Computed values

Compound, System, Method, Remark, Result
SnS2 monolayer on a polar CuGaP2Se6 monolayer, "polar layer strained into a √3×√3 on 1×1 coincidence cell at 30° rotation, its side without copper facing SnS2 and its dipole pointing the opposite way", HSE06 on r²SCAN+rVV10 geometries, not checked against measurements, calculated band gap 1.51 eV
"AcBbA BcCaB configuration of double-layer Al2Te3 (α-In2Se3 structure type, inner cations tetrahedral, outer cations octahedral)", "stacking order: bottom → top, anions: uppercase", HSE06 on r²SCAN+rVV10 geometries, not checked against measurements, calculated band gap 1.34 eV
layered hexagonal (held flat) ZnO with Be on 8.33% of the cation sites, "clamped to the wurtzite phase's (0001) plane at 0% biaxial strain, one quasi-random Zn44Be4O48 cell", DFT (LDA), the same calculation in HSE06 missed its lab check, calculated band gap (counting any defect levels) 1.24 eV
antipolar orthorhombic HfO2 (Pbca) with 6.25% of the cations replaced by Al and 3.12% of the anions by H, "fully relaxed Hf30Al2O62H2 supercell, one special quasi-random structure", HSE06 on r²SCAN+rVV10 geometries, not checked against measurements, calculated band gap (counting any defect levels) 5.85 eV